Simulation summary

* p(2×2)-reconstructed Si(100) slab (initially adsorbate-free, tilted dimers) with Cl added at a surface density of 10.2 nm⁻², recoil ejection of SiCl3 from the surface, kick along the outward normal to the group SiCl3 as a whole, which has 1 Si-Si bond to the surface and whose Si lies 1.03 Å below the highest atom, 1.18 nm² cell at 0 K: HSE06 on r2SCAN geometries (remark: the same calculation in r2SCAN missed its lab check on differences between elements' cohesive energies) frozen-fragment dissociation energy for loss of neutral SiCl$_3$ 2.49 eV